Simulation summary

According to r2SCAN, La1 Na1 O6 Zr2 (Imm2) has an electronic permittivity by r2SCAN of 4.42.

According to r2SCAN with the coupling to phonons, C1 N1 Ti2 (R-3m) has a Sommerfeld coefficient γ in r2SCAN, with any correction for spin-orbit coupling of 4.51 mJ/(mol K²).